First-principles data

With DFT (PBEsol), we obtain for monoclinic Pb3CdSeTe3 in Cm (at 2 gigapascals) (remark: doubtful: the gap is so narrow that the bands may be inverted) a direction-averaged hole mass mh (harmonic mean) of 0.174 m0. With rev-vdW-DF2, we obtain for orthorhombic CuC2N3 in Cmcm (sheared by +1.2% between the [001] and [100] axes) (remark: doubtful) a direction-averaged hole mass mh (harmonic mean) of 1.091 m0. Calculations on orthorhombic SrLuF5 in Immm with r2SCAN meta-GGA (remark: doubtful) yield a direction-averaged hole mass mh (harmonic mean) of 3.767 m0. Calculations on tetragonal Ba3AlO4F in I4/mcm with DFT (PBEsol) yield a direction-averaged hole mass mh (harmonic mean) of 1.836 m0. Calculations on monoclinic C2H6Hg in P21/c (at 2 gigapascals) with MS0 (remark: doubtful) yield a direction-averaged hole mass mh (harmonic mean) of 1.818 m0. With TASK, we obtain for rhombohedral ordered Sc0.4In0.4Al0.2N in R3m a direction-averaged hole mass mh (harmonic mean) of 0.574 m0. Calculations on orthorhombic Li9BiSb2 in Immm with DFT-LDA yield a direction-averaged hole mass mh (harmonic mean) of 0.256 m0. Calculations on keatite (SiO2) in P43212 with r2SCAN meta-GGA (remark: doubtful) yield a direction-averaged hole mass mh (harmonic mean) of 3.155 m0. With DFT (PBEsol), we obtain for orthorhombic ordered ScTa0.5Nb0.5O4 in Pnc2 (under biaxial strain of +1.2% in the (001) plane) a direction-averaged hole mass mh (harmonic mean) of 2.000 m0, a strain energy per atom of 3.273 meV atom⁻¹ and a half-trace of the in-plane stress tensor (compression negative) of 4.070 GPa. With r2SCAN meta-GGA, we obtain for tetragonal ordered CaHf0.5Ti0.5O3 in P4/mbm (remark: doubtful) a direction-averaged hole mass mh (harmonic mean) of 0.787 m0. Calculations on orthorhombic ordered Al0.625Ga0.375N in C222 with DFT-LDA yield a direction-averaged hole mass mh (harmonic mean) of 0.740 m0. Calculations on rhombohedral La2GeBr2 in R-3m (lattice fixed to that of La2SnBr2) with r2SCAN+D3(BJ) yield a direction-averaged hole mass mh (harmonic mean) of 0.968 m0. With optB88-vdW, we obtain for triclinic C26H26S2 in P-1 (at 2 gigapascals) a direction-averaged hole mass mh (harmonic mean) of 1.451 m0. With DFT (PBEsol), we obtain for orthorhombic CsCaI3 in Cmcm a direction-averaged hole mass mh (harmonic mean) of 0.864 m0. Calculations on triclinic C6Al2Cl10N2S4 in P-1 (at 1.5 gigapascals) with r2SCAN+D3(BJ) yield a direction-averaged hole mass mh (harmonic mean) of 3.206 m0. Calculations on monoclinic ordered LiSn0.5Ge0.5S2 in Cm with SCAN+rVV10 yield a direction-averaged hole mass mh (harmonic mean) of 0.790 m0. With MGGAC, we obtain for orthorhombic Ba3CdO4 in Cmmm (remark: doubtful) a direction-averaged hole mass mh (harmonic mean) of 0.905 m0. With r2SCAN meta-GGA, we obtain for Ba2GaO3Br in P4/nmm (at 6 GPa) a direction-averaged hole mass mh (harmonic mean) of 1.964 m0. Calculations on hexagonal CaGaAsO in P63mc with r2SCAN meta-GGA yield a direction-averaged hole mass mh (harmonic mean) of 0.235 m0. Calculations on orthorhombic ordered KZn1.5Cd2.5PAs2 in Fmm2 with r2SCAN meta-GGA yield a direction-averaged hole mass mh (harmonic mean) of 0.246 m0. Calculations on orthorhombic ordered Mg0.75Zn0.25Se0.5Te0.5 in Pmm2 with MS-B86bl (remark: doubtful) yield a direction-averaged hole mass mh (harmonic mean) of 0.445 m0. Calculations on YSc3In2N6 in Amm2 (-3.6% biaxial strain in the (001) plane, other dimensions held) with r2SCAN meta-GGA (remark: doubtful: two programs disagree under PBEsol) yield a direction-averaged hole mass mh (harmonic mean) of 0.687 m0. With DFT-LDA, we obtain for Li2MgCl4 in Cmmm (on the lattice of Li2MgBr4) (remark: doubtful) a direction-averaged hole mass mh (harmonic mean) of 1.931 m0. Calculations on orthorhombic ordered Ba0.75Ca0.25Te0.5Se0.5 in Ima2 with AM05 yield a direction-averaged hole mass mh (harmonic mean) of 0.402 m0.